Calculations on a surface In atom (bonded to 4 F and 3 O; 2.1 Å below the surface's top heavy atom) of fluorinated bixbyite In2O3(111) at a coverage of 10.1 F atoms nm⁻² with r2SCAN ΔSCF on r2SCAN+rVV10 geometries (remark: its lab check passed, but had no case like this; one of several forms of this termination; its calibration, in a metal, may not carry over) yield an In 3d5/2 ionization potential (IP, relative to vacuum, aligned to one experimental line) of 451.57 eV.
Calculations on an In atom (bonded to 3 C, and to O of the surface) of intact adsorbed InEt3 on amorphous InGaZnO4 with 6.9 OH per nm² (coverage 0.86 per nm²) with HSE06 ΔSCF on r2SCAN+rVV10 geometries (remark: its lab check passed, but had no case like this; one small patch, and a learned potential made the glass; the surface is metastable, as it has a lower form; its calibration, in a metal, may not carry over) yield an In 3d5/2 core-level binding energy (CLBE, from the surface's pre-adsorption vacuum level, aligned to one measured peak) of 448.40 eV.
With r2SCAN ΔSCF on r2SCAN+rVV10 geometries, we obtain for an In atom (bonded to 3 C, and to O of the surface) of intact adsorbed InMe3 on α-cristobalite SiO2(101) with 4.9 single silanols per nm² (coverage 0.61 per nm²) (remark: its lab check passed, but had no case like this; its calibration, in a metal, may not carry over) an In 3d5/2 core-level binding energy (CLBE, from the surface's pre-adsorption vacuum level, aligned to one measured peak) of 449.49 eV.
With HSE06 ΔSCF on r2SCAN+rVV10 geometries, we obtain for a surface In atom (bonded to 3 P, and to Cl of the adsorbate; 0.2 Å below the adsorbate-free surface's top heavy atom) beside reacted Cl2 (split into Cl (on In) and Cl (on P)) on bare InP(110) (coverage 0.68 per nm²) (remark: its lab check passed, but had no case like this; its calibration, in a metal, may not carry over; other products may be lower) an In 3d5/2 core-level binding energy (CLBE, from the surface's pre-adsorption vacuum level, aligned to one measured peak) of 449.19 eV.
With r2SCAN ΔSCF on r2SCAN+rVV10 geometries, we obtain for an In atom (bonded to 3 Ru of the surface) of reacted InCl3 (split into In (on Ru) and 3 × Cl (on Ru)) on (2×2)-O_hcp/Ru(0001) at θ_O = 0.25 (coverage = 0.99/nm2) (remark: its lab check passed, but had no case like this; its calibration, in a metal, may not carry over; other products may be lower) an In 3d5/2 core-electron binding energy (CEBE) from E_F on a scale anchored to one measured line of 443.95 eV.